Calculations on orthorhombic Y4AsTe3 (Cmmm) with r2SCAN+rVV10 yield a mass per unit volume of 6.04 g/cc, a decomposition energy ΔEd (compound minus competing phases) of 18 meV atom⁻¹, a cohesive energy Ec of 5.16 eV atom⁻¹ and a density of states at the Fermi energy of 0.42 per eV per atom.

With the study of adsorption in HSE06+D4 (starting from r2SCAN+rVV10's structures), we obtain for the (210) surface of Ge3SiTe4 (Pmn21) (remark: at this coverage) a hydrogen adsorption energy E_ads at the HSE06-D4 level of 0.23 eV.

With r²SCAN, we obtain for orthorhombic Fe5Ni6Si (Pmmm) a bulk modulus B of 200 GPa.

With vdW-DF3-opt2, we obtain for rhombohedral Y3C (R-3m) a mean atomic volume of 24.8 Å³/atom.

With r²SCAN, we obtain for a F interstitial (F_i) in cubic Sc3SbTe3 (I4_132) a F binding energy (one added atom) of 2.70 eV, a relaxation volume Ω_rel of an interstitial fluorine atom of 18.5 Å^3 and a total magnetic moment of the cell with one extra F atom relative to the pristine cell of 0.00 μ_B.

Calculations on vanadium substituting for Si in keatite (silicon(IV) oxide) with r2SCAN, against HSE06's band edges yield a donor ionization energy of 4.37 eV, an EA − EV of 5.15 eV, a depth ΔE of the deepest defect level from the closer of Ec and Ev of 3.20 eV, a defect luminescence band maximum of 3.22 eV and a classical capture barrier height in the configuration coordinate diagram of 2.27 eV.

With r²SCAN, we obtain for stannite copper cadmium tin selenide a shear modulus μ of 22 GPa and a modulus of elasticity of 59 GPa.

Calculations on orthorhombic Mg2AsN3 (Cmc2_1) with DD-RSH-CAM with spin-orbit coupling yield a calculated bandgap energy of 4.95 eV.

Calculations on orthorhombic Sc3SbTe2 (Immm) with r²SCAN yield a calculated bandgap energy of 0.00 eV.

With r²SCAN, we obtain for a neutral missing N atom (VN) in triclinic Bi(N3)3 (bismuth(III) azide) (P-1) (N-rich) a ΔEf of -0.62 eV.

Calculations on ZnBeSi2N4 (Pc) with HSE yield a calculated Eg (direct) of 6.12 eV.

With rev-vdW-DF2, we obtain for tetragonal Nb3Se2 (I4/mmm) a mean atomic volume of 19.5 Å³/atom.